We ran r²SCAN on H at an interstitial site in Zr₃Ta₂C₅ [R3̄m, #166] and found that its E_bind (single H interstitial) is -0.99 eV, its relaxation volume Ω_rel of an interstitial hydrogen atom is 2.4 Å^3 and its ΔM_tot of the cell on adding one H atom is 0.00 μB.
We ran r²SCAN on H at an interstitial site in C49 TiSi₂ [Cmcm, #63] and found that its E_bind (single H interstitial) is -1.15 eV, its relaxation volume Ω_rel of an interstitial hydrogen atom is 4.0 Å^3 and its ΔM_tot of the cell on adding one H atom is 0.00 μB.
When H at an interstitial site in YNi₄As₂ [P4₂/mnm, #136] is calculated with r²SCAN, the E_bind (single H interstitial) is 0.02 eV, the relaxation volume Ω_rel of an interstitial hydrogen atom is 3.8 Å^3 and the ΔM_tot of the cell on adding one H atom is 0.00 μB.
When H at an interstitial site in Sc₅TaN₆ [C2/m, #12] is calculated with r²SCAN, the E_bind (single H interstitial) is -1.59 eV, the relaxation volume Ω_rel of an interstitial hydrogen atom is 3.6 Å^3 and the ΔM_tot of the cell on adding one H atom is 0.00 μB.
When H at an interstitial site in Ge₂SbTe₄ [C2/m, #12] is calculated with r²SCAN+rVV10, the E_bind (single H interstitial) is -0.52 eV, the relaxation volume Ω_rel of an interstitial hydrogen atom is 17.4 Å^3 and the ΔM_tot of the cell on adding one H atom is 0.00 μB.
When interstitial H in Hf5CN4 [R-3m] is calculated with r²SCAN, the E_bind (single H interstitial) is -1.38 eV, the relaxation volume Ω_rel of an interstitial hydrogen atom is 3.4 Å^3 and the ΔM_tot of the cell on adding one H atom is 0.00 μB.
We ran r²SCAN on H at an interstitial site in Fe₅AlSi₄ [P4/mmm, #123] and found that its E_bind (single H interstitial) is -0.52 eV, its relaxation volume Ω_rel of an interstitial hydrogen atom is 2.1 Å^3 and its ΔM_tot of the cell on adding one H atom is 0.00 μB.
We ran PBEsol on interstitial H in C49 HfSi2 [Cmcm] and found that its E_bind (single H interstitial) is -0.92 eV, its relaxation volume Ω_rel of an interstitial hydrogen atom is 3.1 Å^3 and its ΔM_tot of the cell on adding one H atom is 0.00 μB.
When H at an interstitial site in Hf₄CN [I4₁md, #109] is calculated with r²SCAN, the E_bind (single H interstitial) is 0.62 eV, the relaxation volume Ω_rel of an interstitial hydrogen atom is -0.3 Å^3 and the ΔM_tot of the cell on adding one H atom is 0.00 μB.
When H at an interstitial site in HoAu₄ [I4/m, #87] is calculated with r²SCAN (remark: in a cell of 10 atoms), the E_bind (single H interstitial) is -0.55 eV and the relaxation volume Ω_rel of an interstitial hydrogen atom is 6.5 Å^3.
When interstitial H in Ti5NbC4 [C2/m] is calculated with r²SCAN, the E_bind (single H interstitial) is 0.85 eV, the relaxation volume Ω_rel of an interstitial hydrogen atom is -0.1 Å^3 and the ΔM_tot of the cell on adding one H atom is -0.19 μB.
We ran r²SCAN on H at an interstitial site in rock-salt InP [Fm3̄m, #225] and found that its E_bind (single H interstitial) is -0.33 eV, its relaxation volume Ω_rel of an interstitial hydrogen atom is 7.7 Å^3 and its ΔM_tot of the cell on adding one H atom is 0.00 μB.
We ran r²SCAN on H at an interstitial site in SmRuGe [P4/nmm, #129] (remark: 4f moments left out) and found that its E_bind (single H interstitial) is 0.53 eV, its relaxation volume Ω_rel of an interstitial hydrogen atom is 1.9 Å^3 and its ΔM_tot of the cell on adding one H atom is 0.00 μB.
When H at an interstitial site in GaTi₃N₂ [P6₃/mmc, #194] is calculated with OFR2, the E_bind (single H interstitial) is -0.19 eV, the relaxation volume Ω_rel of an interstitial hydrogen atom is 0.2 Å^3 and the ΔM_tot of the cell on adding one H atom is 0.00 μB.
We ran r²SCAN on H at an interstitial site in GaSi₃C₃N [Pm, #6] and found that its E_bind (single H interstitial) is -2.92 eV, its relaxation volume Ω_rel of an interstitial hydrogen atom is 2.3 Å^3 and its ΔM_tot of the cell on adding one H atom is 1 μB.
When H at an interstitial site in PrCd₂Sn [P4/mmm, #123] is calculated with r²SCAN+rVV10 (remark: 4f moments left out), the E_bind (single H interstitial) is -0.04 eV, the relaxation volume Ω_rel of an interstitial hydrogen atom is 2.9 Å^3 and the ΔM_tot of the cell on adding one H atom is 0.00 μB.
When H at an interstitial site in Hf₄CO [P2₁/c, #14] is calculated with PBEsol, the E_bind (single H interstitial) is 0.73 eV, the relaxation volume Ω_rel of an interstitial hydrogen atom is -0.4 Å^3 and the ΔM_tot of the cell on adding one H atom is 0.00 μB.
When H at an interstitial site in V₃Ga₂C [P4₁32, #213] is calculated with r²SCAN, the E_bind (single H interstitial) is -0.69 eV, the relaxation volume Ω_rel of an interstitial hydrogen atom is 2.8 Å^3 and the ΔM_tot of the cell on adding one H atom is 0.00 μB.
We ran r²SCAN on H at an interstitial site in Hf₂AuN [P6₃/mmc, #194] and found that its E_bind (single H interstitial) is 0.23 eV, its relaxation volume Ω_rel of an interstitial hydrogen atom is 3.4 Å^3 and its ΔM_tot of the cell on adding one H atom is 0.00 μB.
When H at an interstitial site in Li₅As₄ [C2/m, #12] is calculated with r²SCAN, the E_bind (single H interstitial) is -0.48 eV, the relaxation volume Ω_rel of an interstitial hydrogen atom is 5.3 Å^3 and the ΔM_tot of the cell on adding one H atom is 0.00 μB.
When interstitial H in Pt3In2 [P63/mmc] is calculated with r²SCAN, the E_bind (single H interstitial) is -0.27 eV, the relaxation volume Ω_rel of an interstitial hydrogen atom is 4.5 Å^3 and the ΔM_tot of the cell on adding one H atom is 0.00 μB.
We ran r²SCAN on H at an interstitial site in IrB [P6̄m2, #187] and found that its E_bind (single H interstitial) is -1.19 eV, its relaxation volume Ω_rel of an interstitial hydrogen atom is 3.1 Å^3 and its ΔM_tot of the cell on adding one H atom is 0.00 μB.
When H at an interstitial site in Ca₂Zr₃O₈ [C2/m, #12] is calculated with r²SCAN (remark: may include the filling of a band), the E_bind (single H interstitial) is -1.74 eV.
When H at an interstitial site in Zr₅RuSb₂ [I4/mcm, #140] is calculated with r²SCAN, the E_bind (single H interstitial) is 1.21 eV, the relaxation volume Ω_rel of an interstitial hydrogen atom is -1.0 Å^3 and the ΔM_tot of the cell on adding one H atom is 0.00 μB.